crystal & space group & theory & volume-specific absorption cross-section σ_abs/V of a small sphere in H₂O (400–700 nm) [μm²/μm³] & volume-specific absorption cross-section σ_abs/V of a small sphere in H₂O (700–1350 nm) [μm²/μm³] \\
\hline
Mg₂Rh₄In₂B & I4/mmm, #139 & r2SCAN & 20 & 5.7 \\
Zr₅Pb₃S & P6₃/mcm, #193 & r2SCAN & 13 & 5.4 \\
Zr₄NiSi & I422, #97 & r2SCAN & 17 & 4.1 \\
ordered YGa₀.₅Al₁.₅ & Pmm2, #25 & r2SCAN & 12 & 5.3 \\
ScCu₂Au & Pmmn, #59 & r2SCAN & 18 & 7.2 \\
ZrPd₆Pt₂ & C2/m, #12 & r2SCAN & 14 & 3.4 \\
Y₇Pt₂S₂ & Imm2, #44 & r2SCAN & 23 & 7.1 \\
Ba₃Au₈ & Immm, #71 & r2SCAN & 26 & 7.5 \\
Nb3Rh2Ir3 & Pmmm & r2SCAN & 7.8 & 3.5 \\
Li4Hg4In3 & P2/m & r2SCAN & 12 & 2.1 \\
YSc₂Ru₂ & P4/mbm, #127 & r2SCAN & 12 & 3.9 \\
La₂IrPdP₂ & P6̄m2, #187 & r2SCAN & 15 & 8.1 \\
CaNi₆Zn₆ & Immm, #71 & r2SCAN & 19 & 3.9 \\
ScZr₃P₄ & P2/c, #13 & r2SCAN & 17 & 12 \\
MnRhPt₂ & P4/mmm, #123 & r2SCAN & 12 & 3.3 \\
NbRh₂Pd & P4/mmm, #123 & r2SCAN & 6.3 & 2.4 \\